PBE gives LaBi [Fm-3m] a density of 7.837 g/cm³, a mean distance to the nearest neighbour of 3.328 Å, a lattice constant a of 6.656 Å and a mean distance from the Bi site to its 6 nearest neighbours of 3.328 Å. As measured, LaBi (Fm-3m) has a = 6.57 Å (NaCl type (B1)).
r2SCAN predicts that cubic rubidium hexaiodoplatinate(IV) ((001)-plane biaxial strain: -1.5%) has a density of 5.163 g/cm³, a mean distance to the nearest neighbour of 2.975 Å, a shortest distance from Rb to its first shell of neighbours of 3.966 Å, a longest distance from Rb to its first shell of neighbours of 4.025 Å and a strain normal to the (001) plane of 1.564 %.